* amorphous WO3 with 4.1 OH per nm² (a model of tungsten's native oxide), carrying the product of Mo(CO)6 → Mo(CO)5* + CO, reaction Mo(CO)5* + H2 → Mo(CO)5(H2) (which leaves the surface), 1.46 nm² cell, gas at 10 Pa: transition-state theory on rev-vdW-DF2//r2SCAN+rVV10 (remark: not checked against measurements; one patch of a glass that a learned potential made; the precursor's own reaction is doubtful) Arrhenius activation energy E_a with the adsorbed state as initial state, T = 250 °C 0.60 eV, log10(k/s⁻¹) from the adsorbed state at 250 °C 5.9, log10 of the backward rate constant (s⁻¹) at 250 °C 9.6, log10 γ (γ = reaction probability per collision) at 250 °C -6.7
* product complex for the gas-phase abstraction reaction MoF6 + H → MoF5 + HF, in the doublet electronic state: r2SCAN-D4//ωB97X-D3(BJ) (remark: not checked against measurements) 298 K enthalpy referenced to the isolated reactants -181.7 kJ mol⁻¹
* otherwise hydrogen-saturated 2×1 silicon (001) surface, band of the twist of GeH2 bonded to two Si (mixed with the wag of GeH2 bonded to two Si; one mode per cell) at the reacting site before the step Cl* + H* → HCl(g) (with both atoms from the first of two neighbouring top atoms that aren't dimerised (SiH-Cl and GeH-H); each site atom also has an outer H), in-plane cell area of 2.4 nm²: rev-vdW-DF2 (remark: not checked against measurements) IR intensity per cell with the field normal to the surface 0.0 km/mol
* W segregant at the Ti-terminated Rh(111)/TiN(111) coincidence interface, areal solute density 1/1.00 nm⁻², commensurate 16:13 surface cells, θ = 13.9°, ε(TiN) = -0.4%, -0.4%: RPBE (remark: the same calculation in r2SCAN missed its lab check; an idealized interface, with no sites tried inside the TiN; the conductor would break within itself first) Rice-Wang embrittlement energy per solute atom, signed negative for embrittlers and positive for cohesion enhancers, solute ending up on the TiN fracture surface 3.56 eV
* Zn-O bond-breaking reaction between H3PO4 and Zn(OH)(H2O)2-OSn(OH)3 in water (model cluster for oxides of In, Ga, Zn or Sn, including IGZO and ITO), 3 additional explicit H₂O, etchant at 1 mol L⁻¹, path starting with binding of the new group at the metal center: ωB97M-V/C-PCM//B3LYP-D4 (remark: this method missed its lab check; the metal has fewer neighbors than in many solids, so may react far more easily than its film; the metal may hold too few waters; ωB97M-V's barriers on metals are below measured ones; forms with a further bridge, which can be much lower, were left out) Gibbs energy of activation at 25 °C taken as the largest increase from the reactants or any preceding minimum 20.8 kJ mol⁻¹, log10 of the reaction rate per bond in 1/s from the Eyring equation at 25 °C with 1 M etchant 9.2
* bare monoclinic HfO2(-111), Al atom (bonded to 2 C and Cl, and to O of the surface) of intact adsorbed AlMe2Cl, coverage 0.76 per nm²: r2SCAN ΔSCF on r2SCAN+rVV10 geometries (remark: its lab check passed, but had no case like this; its calibration, in a metal, may not carry over) Al 2p3/2 binding energy (referenced to the vacuum level of the adsorbate-free surface, calibrated to one measured line) 78.44 eV
* Si3N4/GaN structure with polar interfaces, N atom (bonded to 1 H at 1.02 Å and 2 Si at 1.77 to 1.80 Å; 1.8 Å into the amorphous Si3N4 from the interface at the N face (000-1) of GaN) in a stack: r2SCAN ΔSCF on HSE06 geometries (remark: atoms' shifts narrowly missed their lab check; one small model of the interface; includes this model's interface dipole) N 1s XPS peak shift toward higher binding energy from the average position inside the GaN 0.80 eV
* SiHBr2 on the Si/Ti-terminated C54 TiSi2(131) surface (a < b < c setting): optB88-vdW//rev-vdW-DF2 (remark: the same calculation in rev-vdW-DF2 missed its lab check; some starts fell apart, so it may be short-lived) reaction energy to form it from the gases HBr, SiH4 and H2 -3.79 eV
* surface reaction MoO2Cl2_ads → MoOCl2_ads + O_ads on Mo(110) with 7.1 × 10¹⁴ cm⁻² of preadsorbed CH3, in-plane cell area 1.12 nm²: rev-vdW-DF2 (remark: the saddle has no imaginary mode on a rigid slab) molybdenum-oxygen distance in the activated complex (bond being broken) 2.91 angstrom, q_ads(TS), net Bader charge -2.17 e, ZPE correction to E_a,fwd -0.02 eV
* wz-AlN with a cation-site In concentration of 8.33%, film orientation (0001), -3% biaxial strain, Al44In4N48 simulation cell, one quasi-random structure: r²SCAN (remark: the same calculation in r2SCAN+rVV10 missed its lab check) optical dielectric constant normal to the c-axis 4.29, ion-clamped dielectric constant parallel to c 4.58
* RuAl (space group Pm-3m, cubic), [111] tensile deformation with full transverse and shear relaxation: r²SCAN (remark: run without spin, though a magnetic state lies lower at the highest stress; past the first instability in r2SCAN) volumetric strain at a tensile strain of 30% 12.0 %
* In–O bond cleavage in InF2(H2O)-OIn(OH)2(H2O) (a cluster model of In2O3) by HF2⁻ in aqueous solution, 3 additional explicit H₂O, etchant at 1 mol L⁻¹, path starting with binding of the new group at the metal center: r2SCAN-D4/SMD//B3LYP-D4 (remark: this method missed its lab check; includes the metal's uptake of water; the metal may hold too few waters; forms with a further bridge, which can be much lower, were left out) free energy of the product complex with respect to the isolated reactants at 25 °C -77.9 kJ mol⁻¹
* tetragonal (P42/nmc) ZrO2 with Ti on 6.25% of the cation sites, clamped to the polar phase's (111) plane at +2% biaxial strain, in its own lowest orientation, one quasi-random Zr30Ti2O64 cell: HSE06 on r2SCAN+rVV10 geometries (remark: the same calculation in r2SCAN+rVV10 missed its lab check) film energy relative to the polar orthorhombic phase (Pca2_1) film 5.9 meV per formula unit
* low-density amorphous InGaZnO4 (5.24 g/cm³) with one O atom replaced by N, averaged over sites: HSE (remark: a learned potential made the glass; not checked against measurements, and a related check on crystals missed) transition level (-/+) above E_v 1.46 eV
* gas-phase reaction (CH3)3CNH2 → CH3C(CH3)CH3 + NH2: CCSD(T)//PBE0-D3(BJ) (remark: not checked against measurements) ΔH_rxn at 298 K 356.5 kJ mol⁻¹
* T-phase (P42/nmc) ZrO2 (001) film with 6 layers of metal ions and vacuum on both sides, indices referred to a 3.6 × 3.6 × 5.2 Å cell, 1 O adsorbed as peroxide per 26 Å² surface cell on each side: r2SCAN on r2SCAN+rVV10 geometries (remark: not checked against measurements) surface energy (mean of both faces, relative to the crystal and free O2 at 0 K) 1.42 J/m², energy measured from the monoclinic (P21/c) bulk and a reservoir of free O2 at 0 K 461.0 meV per cation, relative energy of the parent bulk polymorph, referenced to bulk monoclinic P21/c 79.8 meV per cation, oxygen adsorption energy E_ads per adatom in the peroxo configuration, with respect to the clean film and O2 (exothermic if negative) 0.054 eV, vacuum-level difference ΔE_vac between the two sides (absolute value) 0.00 eV
* O-vacancy defect in an a-Ga-Zn-O film composition of Ga:Zn = 1:1 (atomic), 162-atom model no. 5: HISS (remark: a learned potential made the glass; not checked against measurements; the highest saddle's energy is only estimated; a lower path may be missing) percolation barrier for migration, referenced to the deepest site, charge +2 1.85 eV
* gaseous Ru(NH2), name: amidoruthenium: CCSD(T)//ωB97X-D3(BJ) (remark: not checked against measurements; a ground state's spin is unsure) adiabatic electron affinity EA_ad 0.91 eV, vertical detachment energy of the anion 0.92 eV
* antipolar Pbca-ZrO2 with 6.25% of the host cations replaced by lutetium and 1.56% of the oxygen sites left vacant to compensate, cell and ions relaxed to zero stress, single Zr30Lu2O63 SQS cell: HSE06 on r2SCAN+rVV10 geometries (remark: not checked against measurements) calculated band-gap energy (counting any defect levels) 4.92 eV
* an antiparallel bilayer of PtS2 midway between AbC AcB and AbC BaC stacking, under a vertical pressure of 2 GPa, sites lettered from the bottom, anions in capitals: LDA (remark: not checked against measurements) relative enthalpy H_rel (reference: AbC AcB stacking) 47.37 meV per unit cell, interlayer distance between facing atomic planes 2.572 angstrom
* IrF6* on Ir(111): rev-vdW-DF2 ΔZPE_ads -0.02 eV, net QTAIM charge on the adsorbate -1.07 e, adsorption-induced work function change at a coverage of one adsorbate per 1.03 nm² 1.56 eV, ω_max of the adsorbate (harmonic) 646 cm⁻¹
* 3.0×10²¹ cm⁻³ B-doped SiC (polytype 4H, P63mc, C-site dopant fraction 6.25%), ordered array of neutral impurities on quasi-cubic (k) sites, 4 nearest-neighbor Si, pure host's r2SCAN lattice, local symmetry 3m, spin-orbit coupling neglected: LAK on r2SCAN geometries (remark: not checked against measurements) calculated bandgap of the undoped material 3.008 eV
* wz-ZnO with a cation-site Mg concentration of 66.7%, film orientation (0001), -2% biaxial strain, Mg32Zn16O48 simulation cell, one quasi-random structure: r²SCAN (remark: not checked against measurements) longitudinal acoustic velocity along c (open circuit) 7.90 km/s
* amorphous Al2O3 surface with an OH density of 7.2 nm⁻², pivalic acid adsorbed, 1.11 nm² supercell, gas pressure 10 Pa: transition-state theory on r2SCAN+rVV10 (remark: not checked against measurements; includes a surface proton's move; one patch of a glass that a learned potential made; the slab has a lower form) log10 θ_mol,eq (fractional, non-reactive) at 250 °C -0.1
* amorphous SiO2 surface with an OH density of 4.1 nm⁻², reaction O-H* + O-SiH2(NHtBu)* → (O)2SiH2* + tBuNH2 (later ligand exchange; following O-H* + SiH2(NHtBu)2 → O-SiH2(NHtBu)* + tBuNH2; the grafted Si is bonded to one O of the surface), A = 1.45 nm² per surface cell: ωB97M-V//r2SCAN+rVV10 (remark: not checked against measurements; one patch of a glass that a learned potential made) E_rxn to the isolated products, best site sampled 0.28 eV
* non-crystalline Si3N4 with 4.3 surface NH2 and 4.3 surface NH per square nanometer, reaction [C5H7O2]* + Hf(OtBu)4 → OtBu* + [C5H7O2]Hf(OtBu)3 (Hf(OtBu)4 = tetrakis(tert-butoxo)hafnium) at a full inhibitor layer of acetylacetone (enol) (bound by Hacac + NH2* → C5H7O2* + NH3; 3.4 per nm²), A = 1.16 nm² per cell: r2SCAN+rVV10 (remark: not checked against measurements; crowded by its periodic images; from a constrained structure, not a true saddle; its edge-sharing tetrahedra may be unusually reactive; one patch of a glass that a learned potential made; the slab has a lower form) transition-state energy relative to the adsorbed state 7.09 eV
* near-interface Si dangling bond with three C back-bonds at Al2O3/4H-SiC(0001), 0.9 Å into the 4H-SiC from interface 1, the Si face, (0001), of 4H-SiC against Al2O3, total charge 0, reaction: Si• + H2 → Si-H + H: r2SCAN+rVV10 (remark: one path at one site in one model; the end was held apart, and is no minimum; a doubtful saddle; no saddle lies above both ends; the H2 is bound to the site; the same calculation in HSE06 missed its lab check) reverse activation energy 0.00 eV
* an O vacancy near the interface of SiO2 on GaN(1-100), 5.4 Å into the amorphous SiO2 from interface 2, at a site bonded to 2 Si: HSE (remark: one site in one model; a metastable level; this method missed its lab check) energy of the +2/+1 transition level relative to the valence-band edge of GaN 1.11 eV, (+2/+1) charge transition level below the CBM of GaN 2.10 eV, E(+2/+1) − E_V, with E_V of amorphous SiO2 2.21 eV, E_CBM(a-SiO2) − ε(+2/+1) 5.26 eV, energy of the +1/0 transition level relative to the valence-band edge of GaN 0.26 eV, (+1/0) charge transition level below the CBM of GaN 2.95 eV
* HfSiO4 glass, reaction Hf-O + NH3 → Hf-NH2 + H-O of one molecule with one Hf-O bond, single typical site: bond length 2.16 Å, Hf under attack with 7 O neighbors, departing O with 3 Hf neighbors and angles to the bond of 90° and 147°: r2SCAN+rVV10 (remark: barely checked against measurements; a learned potential made the glass; other bonds change too; probably about 0.2 eV too low, to judge by coupled cluster on molecules; the search is unsure in glasses with a metal; the attacked bond doesn't fully break) ΔE‡ (relative to the separated gas molecule and glass) 1.18 eV
* Ni(tmeda)Cl2 adsorbed on Al/Ni-terminated NiAl(110) precovered with 12.2 Al per nm², 1.64 nm² cell, tmeda: tetramethylethylenediamine: optB88-vdW//rev-vdW-DF2 (remark: the same calculation in rev-vdW-DF2 missed its lab check on clean surfaces; an adsorbed state may be short-lived; it may split as it lands) E_ads (negative if bound) -2.19 eV, ΔE_ads relative to the clean surface (positive = weaker adsorption) -0.42 eV
* gaseous LuMe, name: methyllutetium: PBE0-D3(BJ)//ωB97X-D3(BJ) (remark: not checked against measurements) vertical ionization energy 6.38 eV, adiabatic ionization energy (AIE) 6.38 eV
* NaCl-type GaN with Gd substituting 8.33% of the cations, cell and ions relaxed to zero stress, single Ga44Gd4N48 SQS cell: r2SCAN+rVV10 mean q_B(Ga) 1.72 e, mean q_B(Gd) 1.95 e, mean q_B(N) -1.74 e